{"compound": "α-quartz O2Si", "space_group": "P3221", "system": "Al_{Si}-V_{O}, lowest-energy configuration for each charge state", "method": "HSE06", "remark": "not checked against measurements", "ΔE^f (q = -1, EF = Ev, hydrostatic, ΔV/V0 = -1.5%) [meV]": 16, "ΔE^f (q = -1, EF = Ev, hydrostatic, ΔV/V0 = +1.5%) [meV]": -20, "change in defect formation energy at -2% biaxial strain in the (001) plane for charge state -1, with the Fermi level at the VBM [meV]": 52, "change in defect formation energy at +2% biaxial strain in the (001) plane for charge state -1, with the Fermi level at the VBM [meV]": -77, "strain-induced shift in formation energy for the lowest-energy defect orientation, uniaxial stress along [100], -1% strain, q = -1, EF = E_VBM [meV]": 5, "strain-induced shift in formation energy for the lowest-energy defect orientation, uniaxial stress along [100], +1% strain, q = -1, EF = E_VBM [meV]": -43}
{"compound": "Sn-doped 3C-SiC (F-43m) with 3.12% of the C sites substituted (1.5×10²¹ cm⁻³)", "system": "periodic dopants in the neutral charge state, lattice vectors of the r2SCAN-relaxed undoped host, spin-orbit effects omitted", "method": "LAK on r2SCAN geometries", "remark": "not checked against measurements", "ΔEC on doping, lowest sublevel of the split edge [eV]": -0.402, "spectral weight of the lowest level of the split conduction band edge [%]": 31, "energy of the second-lowest split conduction-band-edge level in the doped crystal relative to the undoped edge [eV]": 0.105, "unfolded spectral weight of the second-lowest component of the split conduction band minimum [%]": 65}